First-principles data

Task: estimate the r2SCAN+rVV10 with HSE06 band edges result for Ag(111) on HfO₂(001) (tetragonal zirconia structure).
Answer: φ_Bn 1.50 eV

Task: estimate the r2SCAN with HSE06 band edges result for the NiSi/6H-SiC(0001) interface (remark: this method failed its lab check).
Answer: φ_Bn 1.11 eV and φ_Bp 1.80 eV